DFT results

DFT (r2SCAN) predicts that Ca3SbN in Pm-3m has a Froehlich coupling parameter of the electron polaron of 0.729, an electron polaron stabilization energy of 29 meV, an electron polaron effective mass of 0.30 m_e, a hole Fröhlich coupling constant of 0.711, a hole polaron stabilization energy of 28 meV and an effective mass of the hole polaron of 0.32 m_e.
DFT (r2SCAN) predicts that Al2CO in R-3m has a Froehlich coupling parameter of the electron polaron of 0.814, an electron polaron stabilization energy of 76 meV, an electron polaron effective mass of 0.36 m_e and a mean polar LO phonon energy of 93 meV.
DFT (r2SCAN) predicts that Hf7ZrO16 in I-4m2 has a Froehlich coupling parameter of the electron polaron of 3.46, an electron polaron stabilization energy of 215 meV, an electron polaron effective mass of 2.6 m_e and a mean polar LO phonon energy of 59 meV.
DFT (r2SCAN) predicts that Ca2HfSnN4 in P2/m has a Froehlich coupling parameter of the electron polaron of 1.12, an electron polaron stabilization energy of 74 meV, an electron polaron effective mass of 0.51 m_e, a hole Fröhlich coupling constant of 1.38, a hole polaron stabilization energy of 93 meV and a mean polar LO phonon energy of 66 meV.
r²SCAN+rVV10 and r²SCAN predicts that KPrTe4 in P4/nbm has a Froehlich coupling parameter of the electron polaron of 0.782, an electron polaron stabilization energy of 14 meV, an electron polaron effective mass of 0.66 m_e, a hole Fröhlich coupling constant of 0.658, a hole polaron stabilization energy of 12 meV and an effective mass of the hole polaron of 0.43 m_e.
DFT (r2SCAN) gives BaSn(PO4)2 in P-3 a Froehlich coupling parameter of the electron polaron of 3.77, an electron polaron stabilization energy of 179 meV, an electron polaron effective mass of 1.5 m_e, a hole Fröhlich coupling constant of 6.82 and a mean polar LO phonon energy of 45 meV.
DFT (r2SCAN) gives HoSeF in Pnma a Froehlich coupling parameter of the electron polaron of 3.83, an electron polaron stabilization energy of 135 meV, a hole Fröhlich coupling constant of 2.51, a hole polaron stabilization energy of 87 meV, an effective mass of the hole polaron of 1.4 m_e and a mean polar LO phonon energy of 33 meV.
DFT (r2SCAN) gives pyrochlore Tb2Sn2O7 a Froehlich coupling parameter of the electron polaron of 1.78, an electron polaron stabilization energy of 108 meV, an electron polaron effective mass of 0.49 m_e, a hole Fröhlich coupling constant of 3.82, a hole polaron stabilization energy of 240 meV and an effective mass of the hole polaron of 4.8 m_e.